Computed values

| Compound | Space group | System | Functional | Remark | Result |
|---|---|---|---|---|---|
| Al6C3N2 | No. 166 | - | HSE06 | - | computed Eg^dir 1.270 eV |
| Fe9Al2Zn | No. 164 | - | HSE06 | - | magnetic moment per atom 2.16 μB per atom |
| Pb4SbAsBr2 | No. 119 | - | SOGGA | - | bulk modulus B0 38 GPa |
| SRO327 (Sr3Ru2O7) | No. 139 | shear strain of +3.6% between the [110] and [001] directions | CHGNet 0.3.0 (machine-learned potential) | - | energy relative to the unstrained structure 1.814 meV/atom; shearing stress (τ) 1.250 GPa |
| Co2Pt3Ni2 | No. 107 | under uniaxial strain of +1.2% in the [110] direction | PBEsol | - | magnetic moment per atom 0.84 μB per atom |
| YPd2Pb2 | I4/mmm | - | LAK | doubtful: it relaxed to a cell whose proportions differ from the given one's by over 8% | formation energy from the elements -0.23 eV atom⁻¹ |
| CsCdN3O6 | No. 146 | - | r2SCAN | - | formation energy from the elements -0.73 eV atom⁻¹ |
| Pb2Hg2ZnTe5 | No. 119 | fixed Cd2Hg2ZnTe5 cell | HSE06 | - | computed Eg^dir 1.169 eV |
| V2Pd | No. 63 | - | r2SCAN | - | theoretical density 8.393 g/cc; ⟨dNN⟩ 2.547 Å; lattice parameter along the a axis 4.282 Å; lattice parameter b 12.61 Å; c-axis length 3.054 Å |
| SrZn3Ga | No. 107 | biaxial ε∥ = +1.5%, (110) plane | r2SCAN | - | out-of-plane strain normal to (110) -1.287 % |
| Cs2GeClBr3 | No. 71 | - | LDA | - | computed Eg^dir 1.319 eV |
| V5Ru2Fe | No. 139 | ε = +2% along [001], all other strain components zero | PBEsol | - | D(E) averaged from about 0.2 eV below to about 0.2 eV above EF 0.887 states/eV per atom; energy relative to the unstrained structure 6.596 meV/atom; σ (uniaxial, tension positive) 8.566 GPa |